DFT results

- clean Cu(111), ordered monolayer of the alkyne C14H26 (R-C≡CH → RCC* + ½ H2, R = dodecyl), 3.64 molecules per square nanometre, with 1 in the computational cell: optB88-vdW on rev-vdW-DF2 geometries (remark: this kind of calculation missed its lab check; such changes were mostly too negative; noisy by about 0.05 eV) work function shift ΔΦ on coating -1.70 eV
- α-Al2O3 (surface orientation (0001), no adsorbates), ordered monolayer of the thiol C8H18S (R-SH → RS* + H*, R = octyl, H* on a surface anion), 5.11 molecules per square nanometre, with 1 in the computational cell: BEEF-vdW on rev-vdW-DF2 geometries (remark: this kind of calculation missed its lab check; such changes were mostly too negative) work function shift ΔΦ on coating (vacuum-level step, excluding band bending) 0.84 eV